Formula; Space group; Functional; Remark; Result
rhombohedral InNaSeTe; R3m; vdW-DF-C09; -; hole effective mass (harmonic mean over directions) 0.502 m_e
monoclinic Cd2MgSTe2; C2; GGA-PBEsol; without LO-TO splitting; ω_max(Γ) 292 1/cm